First-principles data

Compound; Symmetry; Case; Method; Computed band gap Eg [eV]
InGa2AlP2N2; P2; uniaxial strain ε = +1% along [010]; AM05; 0.0
TiMo2NbTe8; Pmm2; -; vdW-DF2; 0.0
NaGaCr2O8; C2/m; -; B3PW91; 4.0
TiNbSi4; F222; uniaxial strain ε = -2.4% along [010]; r2SCAN meta-GGA; 0.0